Relaxed structures from a DFT study of N on P's site at the P core of the 30° Shockley partial in BP (F-43m)

They can include metastable forms and reference structures, such as a clean host or a free molecule. Learned potentials proposed many of the starting structures, and made any amorphous part.

The defect in the dipole's cell (B288NP287), relaxed in r2SCAN:
576
Lattice="17.1489 -15.7539 0.7958 16.2748 15.7539 -0.6512 0 0 12.8304" pbc="T T T"
P 10.007 7.536 -0.248
B 11.877 8.187 -0.156
B 22.995 8.205 -0.197
B 13.799 2.935 -0.053
P 13.761 4.901 -0.105
P 19.334 4.912 -0.084
B 15.618 5.557 -0.083
B 21.172 5.577 -0.126
P 15.606 7.523 -0.095
P 21.158 7.534 -0.135
B 17.462 8.177 -0.09
P 17.473 10.141 -0.068
P 11.895 10.164 -0.136
B 13.771 10.806 -0.076
B 19.326 10.796 -0.086
P 17.538 2.288 -0.016
B 19.374 2.95 -0.04
P 13.82 12.774 -0.012
P 19.36 12.757 -0.028
B 15.696 13.43 0.012
P 10.226 -0.383 0.114
B 12.05 0.306 0.057
B 17.613 0.324 0.063
B 10.351 -2.33 0.241
B 21.468 -2.28 0.212
P 23.42 -5.55 0.361
B 8.557 -4.952 0.367
B 25.291 -4.865 0.449
P 8.544 -3.005 0.351
P 25.294 -2.86 0.407
P 6.721 -5.607 0.467
B 4.929 -2.347 0.573
B 27.213 -2.252 0.73
P 5.116 -0.386 0.675
B 3.278 0.318 0.779
P 32.978 -0.337 0.926
B 31.16 0.336 0.97
P 3.396 2.295 0.957
B 5.295 2.91 1.023
P 27.37 -0.282 1.09
P 5.321 4.899 1.097
B 27.601 3.026 1.228
P 27.619 4.968 1.256
B 7.193 5.549 1.253
B 9.071 8.21 1.322
P 9.128 2.247 1.422
P 25.769 2.397 1.411
P 10.957 4.898 1.422
B 23.934 5.613 1.372
P 23.922 7.555 1.377
B 10.989 2.924 1.486
B 22.14 2.968 1.504
P 16.555 4.904 1.53
P 22.104 4.928 1.465
B 12.82 5.558 1.481
B 18.402 5.559 1.52
P 12.812 7.53 1.464
P 18.385 7.52 1.51
B 14.677 8.18 1.505
B 20.231 8.174 1.482
P 14.691 10.149 1.528
P 20.232 10.128 1.502
B 16.554 10.801 1.545
B 20.402 0.333 1.64
P 14.75 2.284 1.574
P 20.314 2.297 1.564
B 16.597 2.941 1.575
P 16.597 12.767 1.605
B 18.455 13.425 1.596
B 16.832 -12.773 1.747
P 12.992 -0.345 1.692
P 18.569 -0.33 1.669
P 24.076 -0.274 1.667
B 9.303 0.3 1.683
B 14.833 0.322 1.668
P 14.974 -13.433 1.754
P 16.872 -10.808 1.806
B 18.734 -10.158 1.824
P 18.748 -8.19 1.848
B 15.035 -7.53 1.842
P 15.019 -5.57 1.829
B 16.864 -4.914 1.82
P 11.279 -2.979 1.838
P 16.819 -2.951 1.772
B 13.101 -2.305 1.78
B 18.663 -2.294 1.771
B 13.187 -10.138 1.853
P 13.19 -8.184 1.869
B 20.611 -7.539 1.888
P 20.602 -5.566 1.871
B 11.315 -4.933 1.881
B 22.463 -4.902 1.93
P 22.43 -2.928 1.863
B 24.284 -2.232 1.922
P 24.355 -8.212 2.029
B 9.492 -7.546 1.958
P 9.48 -5.596 1.959
B 7.629 -2.413 1.994
P 7.65 -0.534 2.027
B 25.765 0.537 1.987
P 26.234 -5.55 2.096
B 5.799 -4.979 2.101
P 5.806 -3.04 2.147
B 28.118 -4.921 2.252
P 28.157 -2.948 2.321
B 30.06 -2.312 2.395
P 2.301 -0.345 2.362
B 0.474 0.331 2.408
B 6.022 0.319 2.403
P 30.25 -0.333 2.559
B 28.47 0.339 2.636
P 6.215 2.271 2.657
P 28.516 2.335 2.776
B 8.13 2.875 2.944
P 8.133 4.874 2.905
B 26.698 5.623 2.879
B 24.84 3.117 2.977
P 24.84 5.018 2.971
B 10.005 5.55 2.992
P 10.006 7.539 2.961
B 23 8.178 3.012
P 11.952 2.274 3.135
P 23.056 2.335 3.113
P 13.763 4.904 3.104
P 19.336 4.907 3.123
B 15.619 5.558 3.125
B 21.176 5.568 3.081
P 15.606 7.523 3.113
P 21.156 7.522 3.073
B 11.877 8.19 3.054
B 17.46 8.175 3.117
P 17.469 10.139 3.14
P 11.893 10.168 3.074
B 13.768 10.808 3.135
B 19.321 10.791 3.122
B 23.09 0.355 3.218
P 17.543 2.287 3.189
B 13.805 2.938 3.158
B 19.38 2.946 3.166
P 13.813 12.776 3.201
P 19.352 12.755 3.176
B 15.686 13.431 3.225
P 17.739 -13.439 3.337
P 15.792 -0.333 3.28
P 21.301 -0.316 3.28
B 12.058 0.313 3.288
B 17.629 0.324 3.264
B 14.078 -12.76 3.384
B 19.614 -12.783 3.36
P 14.104 -10.8 3.437
P 19.658 -10.816 3.427
B 15.954 -10.148 3.42
P 15.962 -8.185 3.442
B 17.815 -7.533 3.446
P 17.801 -5.568 3.433
B 14.087 -4.918 3.432
P 14.043 -2.958 3.386
P 19.61 -2.949 3.4
B 10.343 -2.333 3.442
B 15.878 -2.297 3.363
B 21.457 -2.279 3.422
P 10.218 -0.379 3.363
B 21.533 -10.178 3.485
P 10.423 -8.191 3.541
P 21.549 -8.197 3.506
B 12.265 -7.534 3.484
P 12.25 -5.582 3.473
B 19.654 -4.915 3.454
B 23.418 -7.539 3.599
P 23.421 -5.55 3.568
B 8.555 -4.975 3.592
P 8.542 -3.032 3.603
P 25.306 -2.872 3.609
P 6.717 -5.631 3.681
B 25.296 -4.87 3.654
B 4.924 -2.347 3.787
B 27.237 -2.264 3.919
P 5.018 -0.368 3.929
B 25.801 0.533 3.875
B 3.219 0.326 3.987
P 27.482 -0.296 4.189
P 32.957 -0.337 4.152
B 31.134 0.335 4.201
P 3.374 2.306 4.166
B 5.267 2.952 4.242
P 5.309 4.922 4.311
B 27.616 3.033 4.407
P 25.794 2.392 4.477
P 27.624 4.973 4.456
B 7.19 5.552 4.463
B 9.069 8.213 4.532
P 9.117 2.23 4.643
P 10.955 4.895 4.632
B 23.933 5.608 4.607
P 23.923 7.547 4.605
B 10.986 2.919 4.696
B 22.135 2.968 4.723
P 16.557 4.904 4.737
P 22.102 4.926 4.682
B 12.82 5.556 4.689
B 18.403 5.558 4.727
P 12.812 7.528 4.672
P 18.384 7.518 4.717
B 14.676 8.178 4.713
B 20.229 8.17 4.688
P 14.691 10.146 4.736
P 20.227 10.123 4.709
P 24.181 -0.268 4.764
P 14.759 2.286 4.782
P 20.309 2.296 4.78
B 16.602 2.941 4.782
B 16.552 10.798 4.753
P 16.594 12.763 4.81
B 18.449 13.423 4.803
P 13.03 -0.345 4.892
P 18.558 -0.331 4.894
B 14.857 0.322 4.867
B 20.384 0.331 4.871
P 14.967 -13.433 4.967
B 16.827 -12.772 4.959
P 16.869 -10.808 5.015
B 18.732 -10.156 5.032
P 15.018 -5.57 5.038
B 16.863 -4.915 5.029
P 11.287 -2.983 5.043
P 16.817 -2.952 4.981
B 13.111 -2.306 4.982
B 18.66 -2.295 4.981
B 9.275 0.277 4.974
B 13.19 -10.137 5.058
P 13.191 -8.184 5.077
P 18.747 -8.187 5.055
B 15.036 -7.53 5.05
B 20.611 -7.537 5.095
P 20.605 -5.563 5.078
B 11.32 -4.941 5.083
B 22.468 -4.896 5.135
P 22.441 -2.92 5.067
B 24.307 -2.225 5.113
P 24.354 -8.21 5.237
B 9.498 -7.567 5.164
P 9.493 -5.63 5.165
P 26.231 -5.547 5.307
B 5.792 -4.988 5.307
B 7.622 -2.439 5.256
P 5.795 -3.047 5.355
B 28.113 -4.916 5.465
P 28.147 -2.938 5.538
B 30.045 -2.307 5.611
P 7.609 -0.542 5.64
P 2.279 -0.344 5.573
B 0.472 0.332 5.617
B 5.903 0.313 5.559
P 30.168 -0.323 5.795
B 28.321 0.363 5.874
P 6.188 2.271 5.855
P 28.472 2.341 5.989
P 8.127 4.873 6.114
B 26.704 5.609 6.09
B 8.12 2.874 6.152
B 24.902 2.963 6.178
P 24.872 4.936 6.176
B 10.002 5.547 6.2
P 10.005 7.537 6.169
B 22.994 8.189 6.218
P 11.965 2.275 6.341
P 23.081 2.315 6.315
P 13.767 4.906 6.312
P 19.332 4.908 6.332
B 15.621 5.559 6.333
B 21.171 5.571 6.29
P 15.606 7.523 6.321
P 21.155 7.524 6.281
B 11.877 8.187 6.26
B 17.46 8.175 6.326
P 17.467 10.138 6.348
P 11.894 10.164 6.28
B 13.77 10.806 6.34
B 19.318 10.789 6.33
B 23.224 0.359 6.4
P 17.538 2.287 6.4
B 13.812 2.942 6.365
B 19.374 2.948 6.376
P 13.818 12.774 6.405
P 19.343 12.751 6.382
B 15.691 13.43 6.43
P 17.736 -13.438 6.546
P 10.331 -0.367 6.549
P 15.781 -0.335 6.497
P 21.372 -0.318 6.469
B 12.122 0.312 6.484
B 17.613 0.323 6.478
B 14.057 -12.767 6.597
B 19.606 -12.776 6.572
P 14.096 -10.803 6.647
P 19.654 -10.811 6.637
B 15.95 -10.151 6.63
P 17.802 -5.568 6.641
B 14.085 -4.919 6.641
P 14.042 -2.959 6.597
P 19.615 -2.946 6.606
B 10.364 -2.344 6.649
B 15.876 -2.297 6.572
B 21.468 -2.281 6.627
B 21.527 -10.166 6.699
P 15.961 -8.187 6.65
P 21.546 -8.191 6.718
B 12.263 -7.538 6.693
B 17.815 -7.534 6.655
P 12.247 -5.584 6.684
B 19.657 -4.914 6.662
P 10.421 -8.196 6.757
B 23.417 -7.537 6.808
P 23.419 -5.548 6.777
B 8.578 -5.027 6.791
P 8.578 -3.116 6.784
P 25.294 -2.86 6.823
P 6.72 -5.631 6.883
B 25.291 -4.864 6.865
B 4.905 -2.35 6.989
B 27.214 -2.252 7.146
P 4.957 -0.355 7.125
B 3.178 0.331 7.206
P 32.971 -0.338 7.35
B 31.156 0.336 7.392
P 3.365 2.308 7.376
B 5.262 2.95 7.449
P 27.373 -0.282 7.506
P 5.306 4.92 7.52
B 27.602 3.026 7.646
P 27.62 4.969 7.675
B 7.187 5.55 7.671
B 9.069 8.21 7.739
P 9.138 2.237 7.841
P 25.77 2.397 7.828
P 10.959 4.897 7.838
B 23.934 5.612 7.79
P 23.923 7.553 7.797
B 10.995 2.925 7.901
B 22.14 2.968 7.921
P 16.556 4.904 7.947
P 22.105 4.927 7.882
B 12.821 5.558 7.897
B 18.403 5.56 7.937
P 12.812 7.53 7.88
P 18.386 7.52 7.926
B 14.677 8.18 7.921
B 20.232 8.174 7.897
P 14.691 10.148 7.945
P 20.234 10.128 7.913
P 7.67 -0.543 7.987
P 14.755 2.284 7.995
P 20.314 2.297 7.98
B 16.6 2.941 7.993
B 16.554 10.8 7.962
P 16.596 12.766 8.022
B 18.453 13.425 8.013
P 13.012 -0.345 8.125
P 18.568 -0.33 8.087
P 24.076 -0.274 8.083
B 9.377 0.287 8.112
B 14.844 0.321 8.094
B 20.401 0.333 8.057
P 14.972 -13.433 8.173
B 16.83 -12.772 8.167
P 16.871 -10.808 8.224
B 18.732 -10.157 8.244
P 15.018 -5.57 8.246
B 16.864 -4.914 8.236
P 16.818 -2.951 8.189
B 13.11 -2.307 8.196
B 18.662 -2.294 8.187
B 13.188 -10.139 8.27
P 13.19 -8.184 8.287
P 18.747 -8.189 8.265
B 15.036 -7.53 8.258
B 20.61 -7.539 8.308
P 20.602 -5.566 8.289
B 11.319 -4.938 8.296
B 22.462 -4.901 8.346
P 11.29 -2.982 8.253
P 22.43 -2.928 8.279
B 24.283 -2.232 8.338
P 24.353 -8.211 8.445
B 9.496 -7.554 8.386
P 9.487 -5.609 8.394
B 7.65 -2.434 8.366
B 25.766 0.537 8.403
P 26.234 -5.551 8.513
B 5.802 -4.982 8.508
P 5.816 -3.041 8.538
B 28.118 -4.922 8.669
P 28.157 -2.948 8.738
B 6.034 0.289 8.681
B 30.06 -2.313 8.813
P 2.292 -0.346 8.802
B 0.469 0.33 8.845
P 30.251 -0.334 8.98
P 6.212 2.25 9.036
B 28.47 0.339 9.056
P 28.517 2.334 9.194
P 8.128 4.864 9.317
B 26.698 5.624 9.3
B 8.117 2.861 9.351
B 24.84 3.118 9.394
P 24.84 5.019 9.389
B 9.999 5.541 9.406
P 10.004 7.534 9.377
B 23.002 8.191 9.428
P 23.056 2.336 9.529
P 13.761 4.901 9.52
P 19.338 4.91 9.54
B 15.618 5.558 9.541
B 21.178 5.574 9.497
P 15.606 7.523 9.529
P 21.161 7.53 9.488
B 11.875 8.187 9.469
B 17.462 8.178 9.533
P 11.892 10.166 9.491
B 19.328 10.797 9.534
B 23.09 0.356 9.633
P 11.946 2.266 9.553
P 17.544 2.289 9.607
B 13.801 2.935 9.575
B 19.381 2.948 9.582
P 17.475 10.141 9.555
B 13.768 10.807 9.551
P 13.815 12.775 9.619
P 19.369 12.757 9.583
B 15.691 13.43 9.643
P 15.795 -0.333 9.704
P 21.301 -0.316 9.696
B 12.037 0.307 9.717
B 17.63 0.325 9.684
P 17.737 -13.44 9.761
B 14.078 -12.761 9.803
B 19.612 -12.783 9.789
P 19.657 -10.817 9.85
B 15.954 -10.149 9.838
B 14.087 -4.917 9.85
P 14.044 -2.957 9.805
P 19.61 -2.949 9.816
B 10.351 -2.331 9.847
B 15.878 -2.296 9.781
B 21.456 -2.279 9.838
P 10.191 -0.383 9.785
P 14.104 -10.8 9.854
B 21.532 -10.179 9.914
P 15.962 -8.185 9.859
P 21.549 -8.198 9.929
B 12.264 -7.532 9.902
B 17.815 -7.533 9.864
P 12.249 -5.578 9.892
P 17.801 -5.569 9.85
B 19.654 -4.915 9.871
P 10.423 -8.19 9.966
B 23.418 -7.54 10.016
P 23.421 -5.55 9.984
B 8.548 -4.933 10.013
P 8.534 -2.961 10.005
P 25.306 -2.873 10.024
P 6.723 -5.612 10.093
B 25.295 -4.87 10.07
B 4.944 -2.348 10.179
B 27.237 -2.264 10.335
P 5.144 -0.388 10.308
B 25.801 0.532 10.291
B 3.3 0.314 10.403
P 27.48 -0.296 10.606
P 32.963 -0.339 10.578
B 31.137 0.335 10.626
P 3.399 2.292 10.583
B 5.3 2.906 10.662
P 5.323 4.894 10.731
B 27.616 3.032 10.823
P 25.794 2.391 10.893
P 27.624 4.972 10.873
B 7.194 5.547 10.877
B 9.069 8.211 10.947
P 10.936 4.869 11.045
B 23.933 5.616 11.023
P 23.922 7.558 11.021
P 9.058 2.164 11.05
B 10.953 2.875 11.109
B 22.136 2.971 11.138
P 22.103 4.93 11.098
B 12.808 5.542 11.103
B 18.406 5.565 11.142
P 12.806 7.52 11.087
P 18.391 7.528 11.132
B 14.674 8.174 11.128
B 20.239 8.188 11.103
P 20.248 10.151 11.122
P 24.18 -0.268 11.179
P 14.755 2.285 11.198
P 20.311 2.298 11.196
B 16.601 2.943 11.197
P 16.558 4.907 11.152
P 14.692 10.144 11.151
B 16.557 10.798 11.168
P 16.606 12.764 11.226
B 18.47 13.422 11.213
P 13.012 -0.342 11.314
P 18.56 -0.33 11.311
B 14.844 0.322 11.289
B 20.385 0.333 11.287
P 14.969 -13.433 11.387
B 16.829 -12.774 11.38
P 16.871 -10.809 11.434
B 16.863 -4.914 11.445
P 16.817 -2.951 11.398
B 13.104 -2.304 11.401
B 18.66 -2.294 11.398
B 9.008 0.139 11.385
B 18.733 -10.158 11.452
B 13.19 -10.135 11.474
P 13.191 -8.182 11.494
P 18.748 -8.189 11.473
B 15.036 -7.528 11.466
B 20.612 -7.538 11.515
P 15.018 -5.569 11.455
P 20.605 -5.563 11.495
B 11.316 -4.93 11.502
P 11.28 -2.972 11.456
P 22.44 -2.92 11.482
B 24.306 -2.225 11.528
B 9.492 -7.545 11.585
P 9.482 -5.595 11.582
B 22.468 -4.897 11.551
B 7.631 -2.124 11.644
P 24.354 -8.214 11.652
P 26.231 -5.549 11.722
B 5.824 -4.94 11.719
N 7.655 -0.565 11.696
P 5.842 -2.977 11.761
B 28.112 -4.916 11.881
B 6.3 0.151 11.92
P 28.147 -2.939 11.953
B 30.045 -2.307 12.026
P 2.342 -0.352 11.981
B 0.51 0.329 12.036
P 30.165 -0.323 12.212
B 28.319 0.362 12.29
P 6.272 2.195 12.262
P 28.472 2.34 12.405
P 8.135 4.876 12.526
B 26.703 5.612 12.503
B 8.132 2.889 12.562
B 24.902 2.965 12.592
P 24.872 4.938 12.59
B 10.003 5.548 12.614
P 23.081 2.316 12.73
B 23.224 0.36 12.814
P 11.944 2.265 12.752
P 15.779 -0.333 12.91
P 21.374 -0.318 12.883
P 17.751 -13.441 12.962
B 14.056 -12.767 13.012
B 19.624 -12.788 12.987
B 15.95 -10.151 13.045
P 14.038 -2.956 13.011
P 19.616 -2.946 13.021
B 15.873 -2.296 12.988
P 14.096 -10.803 13.062
P 19.663 -10.82 13.053
B 21.537 -10.181 13.113
P 15.961 -8.186 13.065
P 21.551 -8.199 13.132
B 12.262 -7.534 13.109
B 17.815 -7.533 13.071
P 12.244 -5.578 13.098
P 17.802 -5.568 13.057
B 14.083 -4.917 13.057
B 19.657 -4.913 13.077
P 10.419 -8.191 13.168
B 23.419 -7.54 13.222
